At the r2SCAN+rVV10 level, Ta3SeI7 (P6_3mc) shows an effective mass of conduction electrons within the a–b plane of 2.1 mₑ and an electron effective mass m_e* along the c direction of 0.69 mₑ.

At the r2SCAN+U level, MnSO4 (C2/c) shows an effective mass of electrons at an angle of 16° to [10−1] of 0.72 mₑ, an electron mass parallel to the b-axis of 0.78 mₑ and an effective mass of electrons at an angle of 13° to [101] of 0.81 mₑ.

According to r²SCAN, CePuO5 (C2/c) has an electron mass parallel to the b-axis of 4.9 mₑ, an effective mass of electrons at an angle of 4° to [10−1] of 28 mₑ and an effective mass of electrons at an angle of 7° to [101] of 38 mₑ.

At the r2SCAN+U+rVV10 level, CsNiBr3 (P6_3/mmc) shows an effective mass of conduction electrons within the a–b plane of 5.8 mₑ and an electron effective mass m_e* along the c direction of 17 mₑ.

At the r2SCAN+rVV10 level, Na2PbPuSe4 (P2/m) shows an effective mass of electrons at an angle of 8° to [10−1] of 24 mₑ, an effective mass of electrons at an angle of 6° to [101] of 30 mₑ and an electron mass parallel to the b-axis of 32 mₑ.

According to r²SCAN, Dy5Tc2O12 (C2/m) has an electron mass parallel to the b-axis of 14 mₑ, an effective electron mass at 6° to the a direction of 20 mₑ and an effective electron mass at 6° to the ab-plane normal of 33 mₑ.

According to r2SCAN+U, Co2GeO3 (P-1) has an effective mass of electrons at an angle of 18° to [1−1−1] of 1.2 mₑ, a m_e* at 16° from the (100) plane normal of 1.9 mₑ and an effective mass of electrons at an angle of 15° to [01−1] of 17 mₑ.

According to r²SCAN, K3ScF6 (P2_1/c) has a m_e* at 3° from the (100) plane normal of 0.61 mₑ and a m_e* perpendicular to that axis of 0.62 mₑ.

At the r2SCAN+rVV10 level, C8H9BrN2O4 (P-1) shows an effective mass of electrons at an angle of 10° to [110] of 8.9 mₑ and an effective mass of electrons at an angle of 13° to [1−10] of 22 mₑ.

According to r²SCAN, Na2NbF7 (C2/c) has an effective electron mass at 12° to the a direction of 33 mₑ and an electron mass parallel to the b-axis of 40 mₑ.

At the r2SCAN+rVV10 level, C2H14B2N2 (P21/c) shows an effective mass of electrons at an angle of 20° to [10−1] of 0.78 mₑ, an effective mass of electrons at an angle of 21° to [101] of 1.2 mₑ and an electron mass parallel to the b-axis of 3.0 mₑ.

According to r²SCAN, K3RuO3 (Cmcm) has an electron effective mass m_e* along the c direction of 13 mₑ and an a-axis electron effective mass of 28 mₑ.

According to r²SCAN, ZnBeSi2N4 (I-4) has an effective mass of conduction electrons within the a–b plane of 0.37 mₑ and an electron effective mass m_e* along the c direction of 0.70 mₑ.

According to r2SCAN+rVV10, InAsSe3S (P1) has an effective electron mass at 14° to the ab-plane normal of 0.62 mₑ, an effective mass of electrons at an angle of 10° to [110] of 0.78 mₑ and an effective mass of electrons at an angle of 11° to [1−10] of 0.82 mₑ.

At the r²SCAN level, Ca(OH)2 (P21/c) shows a m_e* at 12° from the (100) plane normal of 0.54 mₑ and a m_e* perpendicular to that axis of 0.48 mₑ.

At the r2SCAN+rVV10 level, Li3TeSe3Cl (R3m) shows an effective mass of conduction electrons within the a–b plane of 0.33 mₑ and an electron effective mass m_e* along the c direction of 0.94 mₑ.